{"formula": "clean Ti(0001)", "case": "ordered monolayer of the thiol C4H10S (R-SH → RS* + ½ H2, R = butyl)", "xc": "optB88-vdW on rev-vdW-DF2 geometries", "remark": "this kind of calculation missed its lab check; r2SCAN+rVV10's magnetism here may be an artefact; at one density or more, without spin, though the layer may be magnetic", "packing density with the lowest energy per molecule (out of 3.85, 4.49 and 5.39) [molecules/nm²]": 3.85}
{"formula": "the transition state of the gas-phase ligand exchange GeCl4 + BBr3 → GeBrCl3 + BBr2Cl", "case": "singlet path", "xc": "ωB97X-D3(BJ)", "B-Cl distance (forming bond) [Å]": 1.94, "B-Cl Mayer bond order (forming bond)": 0.85}
{"formula": "WOCl₄ + In(CH₃)₃ → WO(CH₃)Cl₃ + In(CH₃)₂Cl TS (ligand exchange, gas phase)", "case": "singlet pathway, elementary step 1 of 2", "xc": "ωB97X-D3(BJ)", "magnitude of the imaginary frequency [cm-1]": 74, "total Hirshfeld charge on the first reactant's atoms [e]": 0.04}
{"formula": "H₃PO₄-assisted hydrolysis of the Si–N bond in the SiCN cluster model SiF₃-N(CH₃)SiH₃ in aqueous solution", "case": "3 additional explicit water molecules, 1 M etchant, associative mechanism", "xc": "B3LYP-D4/C-PCM", "remark": "this method missed its lab check; ωB97M-V's Si-N barriers are far below those from measured etch rates", "Gibbs energy rise at 25 °C (between the two points that set ωB97M-V's barrier) [kJ/mol]": 47.7}
{"formula": "clean (11̄02) face of Al₂O₃ in the alpha phase", "case": "surface Al atom (bonded to 5 O, and to O of the adsorbate; 0.2 Å below the adsorbate-free surface's top heavy atom; one of 2 alike) beside reacted acetic acid (split into C2H3O2 (on Al) and H (on O)), coverage = 0.82/nm2", "xc": "HSE06 ΔSCF on r2SCAN+rVV10 geometries", "remark": "its calibration, in a metal, may not carry over; other products may be lower", "core-level Al 2p3/2 binding energy (from the vacuum level of the adsorbate-free surface, calibrated to one measured line) [eV]": 79.24}
{"formula": "one F atom replacing one O atom in amorphous Ga-Zn oxide (Ga:Zn atomic ratio 1:1)", "case": "mean across sites", "xc": "HSE06 (relaxed in HSE06)", "remark": "a learned potential made the glass; not checked against measurements", "Fermi level, counted upwards from the conduction band minimum, at which the ion takes two electrons and parts into a neutral O vacancy and a distant ion (charge +1) [eV]": 0.03}
{"formula": "ZrN", "sg": "Fm3̄m, no. 225", "case": "Oᵢ defect, most favorable position, O surrounded by 4 Zr and 4 N atoms, supplied by H₂O decomposition with H₂ evolution", "xc": "PBEsol on rescaled r2SCAN geometries", "remark": "not checked against measurements", "solution energy (without zero-point energy) [eV]": 2.27, "solution energy (with zero-point energy from r2SCAN) [eV]": 2.09}
{"formula": "Co diffusion along the coincidence interface of Ru(0001) with β-Si3N4(0001)", "case": "25:3 coincidence cell, rotation angle 30°, Si₃N₄ strained by 2.6% and 2.6%", "xc": "RPBE", "remark": "the same calculation in r2SCAN missed its lab check; an idealized interface", "segregation energy from its most stable site in bulk Ru (negative if bound) [eV]": -0.65}
{"formula": "amorphous Ta₂O₅ surface at a coverage of 4.7 OH per nm²", "case": "Ti atom (in Cl3Ti; bonded to 3 Cl, and to 3 O of the surface) of the adsorbed product of the step O-H* + TiCl4 → O-TiCl3* + HCl, coverage = 0.79/nm2", "xc": "r2SCAN on r2SCAN+rVV10 geometries", "remark": "one small patch, and a learned potential made the glass; the surface is metastable, as it has a lower form; the product may have lower forms", "Bader charge of Ti (ground state) [e]": 2.17}
{"formula": "W diffusion along the coincidence interface of Mo(110) with Si-terminated 3C-SiC(111)", "case": "matched at 6:5 surface cells, rotated by 19.5°, SiC strained by 2.3% and 0.2%", "xc": "RPBE", "remark": "the same calculation in r2SCAN missed its lab check; an idealized interface", "segregation energy from its most stable site in bulk Mo (negative if bound) [eV]": 0.00}
{"formula": "monoclinic HfO2", "sg": "P21/c", "case": "La on Hf's site next to La on Hf's site, charge -1, spin 1/2, about C1 symmetry, nucleus: O with 3 Hf at 2.06 to 2.13 Å, 2.51 Å from the atom with the most spin", "xc": "DD-PBE0 on HSE06 geometries", "remark": "this charge is never the stable one", "isotropic ¹⁷O hyperfine coupling a [MHz]": -17.6, "axial ¹⁷O hyperfine coupling b (A∥ = a + 2b) [MHz]": -14.2, "net spin on the atom (in its Voronoi cell) [electrons]": 0.082}
{"formula": "rhombohedral LaAlO3", "sg": "R-3c", "case": "vacancy of La, net spin 1 μB at charge -2 and 0 μB at charge -3", "xc": "HSE06 hybrid DFT", "remark": "from an extrapolated curve; such barriers missed their lab check, and real ones can be far lower", "classical capture barrier from the configuration-coordinate curves (hole capture at charge -3) [eV]": 0.02, "Marcus capture barrier (hole capture at charge -3) [eV]": 0.03}
{"formula": "aqueous-phase Al–N bond scission by HF + H₃O⁺ in the AlN model cluster Al(OH)F(H₂O)-NHAl(OH)₂(H₂O)", "case": "3 additional explicit water molecules, 1 M preassociated etchant, incoming ligand binds to the metal first", "xc": "PBE0-D3(BJ)/SMD//B3LYP-D4", "remark": "this method missed its lab check; the change with temperature is unreliable; the metal has fewer neighbors than in many solids, so may react far more easily than its film; the metal may hold too few waters; ωB97M-V's barriers on metals are below measured ones; forms with a further bridge, which can be much lower, were left out", "log10 of the Eyring rate per bond in s⁻¹ (80 °C, 1 mol/L of preassociated etchant)": 3.8}
{"formula": "rutile GeO₂", "sg": "P4₂/mnm, no. 136", "case": "(As_Ge–v_Ge) defect complex, charge -2, spin 1/2, about C1 symmetry, nucleus: O with 2 Ge at 1.77 Å, 2.78 Å from the atom with the most spin", "xc": "r2SCAN on HSE06 geometries", "remark": "in a test radical the isotropic part was over 25% off the all-electron value", "isotropic ¹⁷O hyperfine coupling a [MHz]": -8.31, "axial ¹⁷O hyperfine coupling b (A∥ = a + 2b) [MHz]": -5.19}
{"formula": "AlN(10-10), with one OH on each top Al and one H on each top N, after replacing 4.3 OH per nm² by Br", "case": "removal of one surface atom as AlBr3(g), 0.93 nm² cell", "xc": "HSE06//r2SCAN+rVV10", "remark": "not checked against measurements; an upper bound; the starting surface has a lower form", "removal energy (at the easiest site found, with any ligands taken from the surface) [eV]": 5.86}
{"formula": "wurtzite GaN", "case": "(Mg_Ga–Liᵢ) defect complex, net charge 0 e", "xc": "r2SCAN meta-GGA", "remark": "such values missed their lab check", "initial-state N 1s binding-energy shift from the perfect crystal (one atom 1.7 Å from the defect's centre) [eV]": -0.41, "initial-state N 1s binding-energy shift from the perfect crystal (mean over 2 atoms 2.0 Å from the defect's centre) [eV]": -0.56, "initial-state N 1s binding-energy shift from the perfect crystal (mean over 2 atoms 2.9 Å from the defect's centre) [eV]": 0.22, "initial-state N 1s binding-energy shift from the perfect crystal (one atom 3.1 Å from the defect's centre, the lower in value of 2 sorts there) [eV]": -0.87, "initial-state N 1s binding-energy shift from the perfect crystal (one atom 3.1 Å from the defect's centre, the higher in value of 2 sorts there) [eV]": 0.15, "initial-state N 1s binding-energy shift from the perfect crystal (one atom 3.8 Å from the defect's centre) [eV]": -0.01}